compound, symmetry, system, functional, DOS within ~0.2 eV of EF [states/eV per atom], average Fermi velocity [10⁵ m/s]
CuV2, Fmmm, fixed V2Pd cell, rev-vdW-DF2, 1.027, 2.862